## reactant complex of the gas-phase protolysis Sc(MeCp)3 + HCOOH → Sc(HCOO)(MeCp)2 + MeCpH, singlet; MeCpH: 1-methylcyclopentadiene
ωB97M-V//ωB97X-D3(BJ) results
remark: not checked against measurements
enthalpy at 298 K with respect to the infinitely separated reactants: -59.3 kJ/mol

## the product complex of the gas-phase ligand exchange NbCl5 + In(CH3)3 → Nb(CH3)Cl4 + In(CH3)2Cl, singlet
r2SCAN-D4//ωB97X-D3(BJ) results
remark: not checked against measurements
enthalpy at 298 K with respect to the infinitely separated reactants: -106.2 kJ/mol